Computed values

a freestanding ZrO₂ membrane with (011) faces and 8 cation layers, derived from the polar oIII polymorph (Pca2_1) (polar axis c, at -1.5% biaxial strain, bare) was studied in PBEsol on r2SCAN+rVV10 geometries (remark: not checked against measurements; includes the effect of the field from its faces' net charge; it may have no barrier to the lower form; only metastable), where its surface excess energy per unit area, averaged over both sides and referenced to the equally strained crystal equals 1.742 J m-2 and its energy difference ΔE relative to the undeformed monoclinic (P21/c) bulk crystal equals 561.9 meV per cation.
Within PBEsol on r2SCAN+rVV10 geometries, a freestanding Hf₀.₅Zr₀.₅O₂ membrane with (111) faces and 3 cation layers, derived from the polar oIII polymorph (Pca2_1) (polar axis c, Hf and Zr in alternate planes, with 4 × (O replaced by 2 F) on each face per 45 Å² cell) (remark: not checked against measurements; includes the effect of the field from its faces' net charge; it may have no barrier to the lower form; only metastable) is found to have a surface excess energy per unit area, averaged over the top and bottom surfaces and referenced to the crystal and free HF and H₂O at 0 K of -0.809 J m-2 and an energy with respect to the bulk monoclinic (P21/c) phase and isolated HF and H₂O molecules at 0 K of -327.0 meV per cation.